Computed values

Calculations on MgLa12In3 (P4/mmm, no. 123) with r²SCAN+SOC yield a density of states within about 0.4 eV of the Fermi level of 1.240 states/eV per atom. With rVV10, we obtain for a nanosheet of Li2OsCl6 (R-3, no. 148) (thickness 1 layer) a net moment of 0.22 μB/atom. Calculations on W2S3Te (P2/m, no. 10) with HSE06+D3 yield a lattice constant a of 5.553 Å, a lattice constant b of 3.229 Å, a lattice constant c of 13.17 Å, a density of 8.327 g/cm³, a mean distance to the nearest neighbour of 2.439 Å and a β of the conventional cell of 92.23 °. With r²SCAN0, we obtain for a neutral Mo vacancy (next to 2 S, 1 Se and 3 Te) in Mo4S2Se3Te3 (P1) (24-atom cell) (remark: doubtful) a computed widest gap near the Fermi level of 1.016 eV and a computed gap between filled and empty levels of 1.016 eV. With PET-MAD-S 1.6 (machine-learned potential), we obtain for RuIr (I4_1/amd, no. 141) a volume of 13.9 Å³/atom. Calculations on a nanosheet of WSTe with TM yield an electron affinity of 3.79 eV. With LDA, we obtain for a neutral Ag vacancy (13-fold site) in Ag2Sn (P-62m) (27-atom cell, Sn-rich) (remark: doubtful: it includes the strain energy of another functional's geometry) a defect formation energy of 0.28 eV. With r2SCAN, we obtain for TaNb2W3(110) (P4/mmm, no. 123) (9.1 Å thin film) a mean distance to the nearest neighbour of 2.735 Å, a distance between the film's outermost nuclei of 6.827 Å and a shortest distance between two atoms of 2.709 Å.